DFT results

TlZnScCl6 in P-31c | r2SCAN+rVV10 | Bader partial charge averaged over Tl sites 0.80 e | Bader partial charge averaged over Zn sites 1.24 e | Bader partial charge averaged over Sc sites 2.02 e | Bader partial charge averaged over Cl sites -0.68 e
Cm$_5$Ru$_2$O$_{12}$ in No. 12 | r2SCAN | average QTAIM charge on Cm 2.14 e | Bader partial charge averaged over Ru sites 1.92 e | Bader partial charge averaged over O sites -1.21 e
In$_2$Pd$_2$HfScLi$_2$ in No. 115 | r2SCAN | Bader partial charge averaged over Li sites 0.83 e | Bader partial charge averaged over Sc sites 1.51 e | Bader partial charge averaged over Hf sites 1.43 e | Bader partial charge averaged over Pd sites -1.76 e | Bader partial charge averaged over In sites -0.54 e
Rh$_4$HfY$_3$ in No. 123 | r2SCAN | Bader partial charge averaged over Y sites 1.61 e | Bader partial charge averaged over Hf sites 1.68 e | Bader partial charge averaged over Rh sites -1.62 e
AgLi$_2$Cl$_3$ in No. 43 | r2SCAN | Bader partial charge averaged over Li sites 0.90 e | Bader partial charge averaged over Ag sites 0.58 e | Bader partial charge averaged over Cl sites -0.79 e
Au$_4$Cu$_3$Pt in No. 12 | r2SCAN | Bader partial charge averaged over Pt sites -0.30 e | Bader partial charge averaged over Cu sites 0.33 e | Bader partial charge averaged over Au sites -0.18 e
IrTi$_2$N in No. 166 | r2SCAN | Bader partial charge averaged over Ti sites 1.59 e | Bader partial charge averaged over Ir sites -1.34 e | Bader partial charge averaged over N sites -1.83 e
ZrMg$_5$Sc$_4$ in No. 123 | r2SCAN | Bader partial charge averaged over Sc sites 0.94 e | Bader partial charge averaged over Mg sites -0.29 e | Bader partial charge averaged over Zr sites -2.32 e
NpNiCl$_6$ in No. 162 | r2SCAN+U+rVV10 | Bader partial charge averaged over Ni sites 1.13 e | Bader partial charge averaged over Np sites 2.29 e | Bader partial charge averaged over Cl sites -0.57 e
Pd$_3$Ge$_4$ in No. 166 | r2SCAN | Bader partial charge averaged over Pd sites -0.45 e | Bader partial charge averaged over Ge sites 0.34 e
GaMn$_8$Hf$_3$ in No. 156 | r2SCAN | Bader partial charge averaged over Hf sites 1.21 e | Bader partial charge averaged over Mn sites -0.41 e | Bader partial charge averaged over Ga sites -0.35 e
Al$_3$MoTi$_2$ in No. 65 | r2SCAN | Bader partial charge averaged over Ti sites 0.96 e | Bader partial charge averaged over Mo sites -1.34 e | Bader partial charge averaged over Al sites -0.19 e
GaSc$_2$Te in No. 63 | r2SCAN | Bader partial charge averaged over Sc sites 1.49 e | Bader partial charge averaged over Ga sites -1.58 e | Bader partial charge averaged over Te sites -1.41 e
Sn$_3$Rh in No. 64 | r2SCAN | Bader partial charge averaged over Rh sites -0.87 e | Bader partial charge averaged over Sn sites 0.29 e
Ag3MnCl7 in Cm | r2SCAN+U+rVV10 | Bader partial charge averaged over Ag sites 0.71 e | Bader partial charge averaged over Mn sites 1.58 e | Bader partial charge averaged over Cl sites -0.53 e
FrLa(SeO3)2 in C2/c | r2SCAN | Bader partial charge averaged over Fr sites 0.90 e | Bader partial charge averaged over La sites 2.29 e | Bader partial charge averaged over Se sites 2.00 e | Bader partial charge averaged over O sites -1.20 e
corundum-type cobalt sesquioxide | r2SCAN+U | Bader partial charge averaged over Co sites 1.52 e | Bader partial charge averaged over O sites -1.02 e
MgAgLaTe$_3$ in No. 11 | r2SCAN+rVV10 | Bader partial charge averaged over Ag sites 0.03 e | Bader partial charge averaged over La sites 1.72 e | Bader partial charge averaged over Mg sites 1.65 e | Bader partial charge averaged over Te sites -1.13 e
RuCr$_2$C in No. 160 | r2SCAN | Bader partial charge averaged over Cr sites 1.02 e | Bader partial charge averaged over Ru sites -0.55 e | Bader partial charge averaged over C sites -1.49 e
Ag$_2$CuSc in No. 119 | r2SCAN | Bader partial charge averaged over Sc sites 1.60 e | Bader partial charge averaged over Cu sites -0.41 e | Bader partial charge averaged over Ag sites -0.59 e
SnRh$_2$BaGe in No. 107 | r2SCAN | Bader partial charge averaged over Ba sites 1.29 e | Bader partial charge averaged over Rh sites -0.63 e | Bader partial charge averaged over Sn sites 0.03 e | Bader partial charge averaged over Ge sites -0.07 e
VBa$_2$H$_6$ in No. 225 | r2SCAN | Bader partial charge averaged over Ba sites 1.44 e | Bader partial charge averaged over V sites 1.15 e | Bader partial charge averaged over H sites -0.67 e
In$_2$PdMg$_3$La$_3$ in No. 189 | r2SCAN | Bader partial charge averaged over La sites 1.26 e | Bader partial charge averaged over Mg sites 1.20 e | Bader partial charge averaged over Pd sites -3.02 e | Bader partial charge averaged over In sites -2.18 e
BiAgCa$_2$S$_4$ in No. 42 | r2SCAN | Bader partial charge averaged over Ag sites 0.45 e | Bader partial charge averaged over Ca sites 1.53 e | Bader partial charge averaged over Bi sites 1.32 e | Bader partial charge averaged over S sites -1.21 e
CmIBr$_2$ in No. 12 | r2SCAN+rVV10 | average QTAIM charge on Cm 1.89 e | Bader partial charge averaged over I sites -0.59 e | Bader partial charge averaged over Br sites -0.65 e
Hg$_2$MoO$_6$Se in No. 57 | r2SCAN | Bader partial charge averaged over Hg sites 0.69 e | Bader partial charge averaged over Mo sites 2.80 e | Bader partial charge averaged over Se sites 2.09 e | Bader partial charge averaged over O sites -1.04 e
CdTl$_2$SiSe$_4$ in No. 121 | r2SCAN+rVV10 | Bader partial charge averaged over Tl sites 0.57 e | Bader partial charge averaged over Cd sites 0.81 e | Bader partial charge averaged over Si sites 2.17 e | Bader partial charge averaged over Se sites -1.03 e
AlLa$_3$Ge$_3$ in No. 44 | r2SCAN | Bader partial charge averaged over La sites 1.26 e | Bader partial charge averaged over Al sites 0.75 e | Bader partial charge averaged over Ge sites -1.52 e
Al$_6$YLa$_5$ in No. 71 | r2SCAN | Bader partial charge averaged over La sites 1.08 e | Bader partial charge averaged over Y sites 1.40 e | Bader partial charge averaged over Al sites -1.13 e
Zn$_2$Cu$_4$Ge in No. 65 | r2SCAN | Bader partial charge averaged over Cu sites -0.08 e | Bader partial charge averaged over Zn sites 0.20 e | Bader partial charge averaged over Ge sites -0.06 e
Au$_6$TlCs$_3$S$_5$ in No. 157 | r2SCAN+rVV10 | Bader partial charge averaged over Cs sites 0.82 e | Bader partial charge averaged over Tl sites 0.53 e | Bader partial charge averaged over Au sites 0.00 e | Bader partial charge averaged over S sites -0.60 e
ZnLiKP$_2$O$_7$ in No. 26 | r2SCAN | Bader partial charge averaged over K sites 0.91 e | Bader partial charge averaged over Li sites 0.90 e | Bader partial charge averaged over Zn sites 1.39 e | Bader partial charge averaged over P sites 3.87 e | Bader partial charge averaged over O sites -1.56 e